BSE on r²SCAN run on phase III KNO3 finished: N K-edge XLD = 21.59 Mb, BSE depth of the lowest-energy N K-edge XAS peak below the CBM = 7.2 eV
r²SCAN+rVV10 run on cubic ordered Mg0.75Cd0.25Se (No. 215) finished: lattice thermal conductivity along the a axis at 300 K from the Boltzmann transport equation with r2SCAN = 8.50 W/(m·K), BTE-calculated b-direction phonon thermal conductivity κph at 300 K in r2SCAN = 8.50 W/(m·K), lattice contribution to the c-axis thermal conductivity at 300 K from Boltzmann transport theory at the r2SCAN level = 8.50 W/(m·K), thermal-conductivity-weighted median phonon mean free path at 300 K from r2SCAN BTE calculations = 92.7 nm, average LTC at 300 K excluding isotope scattering, from r2SCAN Boltzmann transport calculations = 8.86 W/(m·K), four-phonon scattering rate of heat-carrying phonons normalized to their total rate at 300 K (Boltzmann equation, r2SCAN functional) = 17.2 %
r²SCAN with independent particles and HSE06's gap, where absorption reaches 1 per μm run on orthorhombic indium oxide In2O3 (No. 60) (remark: 0.50 eV above the gap) finished: photon energy at α = 1 × 10⁴ cm⁻¹ = 3.03 eV
r²SCAN run on SrHg2In2 (I4/mmm) finished: calculated band gap = 0.00 eV